First-principles data

titanium disilicide (TiSi2) in Fddd, off-center N_Ti, lattice parameters ordered a < b < c by PBEsol + defect scattering theory (remark: not checked against measurements) => isotropic average of the dilute-limit defect resistivity per at.% 28.1 μΩ cm per at.%
dinickel silicide (Ni2Si) in Pnma, P_Si center by r2SCAN + defect scattering theory (remark: not checked against measurements) => isotropic average of the dilute-limit defect resistivity per at.% 3.95 μΩ cm per at.%, a-axis residual resistivity per atomic percent in the dilute limit 3.75 μΩ cm per at.%, residual resistivity increase per at.% of defects along [010], dilute limit 3.54 μΩ cm per at.%, residual resistivity increase per at.% of defects along [001], dilute limit 4.57 μΩ cm per at.%
AlAu in P21/m, Au_Al center, 2e Al sublattice, 1st-neighbour Au at 2.61 Å, β = 92° by LAK + defect scattering theory (remark: not checked against measurements) => isotropic average of the dilute-limit defect resistivity per at.% 9.40 μΩ cm per at.%
scandium trialuminide (Al3Sc) in Pm-3m, Ru_Sc center by LAK + defect scattering theory (remark: not checked against measurements) => residual resistivity per atomic percent in the dilute limit 30.5 μΩ cm per at.%
NiAl in Pm-3m, Pt on Al's site by PBEsol + defect scattering theory (remark: not checked against measurements) => residual resistivity per atomic percent in the dilute limit 5.93 μΩ cm per at.%
Cu in Fm-3m, B on Cu's site by r2SCAN + defect scattering theory => residual resistivity per atomic percent in the dilute limit 2.63 μΩ cm per at.%
tungsten (W) in Im-3m, Ca_W center by PBEsol + defect scattering theory (remark: spin-orbit coupling would change it) => residual resistivity per atomic percent in the dilute limit 5.86 μΩ cm per at.%
cobalt disilicide (CoSi2) in Fm-3m, Re_Co center by PBEsol + defect scattering theory (remark: not checked against measurements) => residual resistivity per atomic percent in the dilute limit 20.1 μΩ cm per at.%